| compound | space group | functional | result |
|---|---|---|---|
| Sc$_{6}$Mg$_{5}$In | Cmmm, no. 65 | DFT-r2SCAN | average QTAIM charge of Sc 1.01 e; average QTAIM charge of Mg -0.67 e; average QTAIM charge of In -2.72 e |
| Mn$_{8}$O$_{13}$F$_{3}$ | P1, no. 1 | r²SCAN+U | Drude plasma energy ħΩ_p 0.29 eV; rms electron group velocity at E$_{F}$ 0.93 ×10⁵ m/s; bulk resistivity × electron mean free path 620 ×10⁻¹⁶ Ω m²; plasma frequency along the direction where it is lowest 0.14 eV; largest principal value of ω$_{p}$ 0.38 eV; best-axis ρλ 403 ×10⁻¹⁶ Ω m² |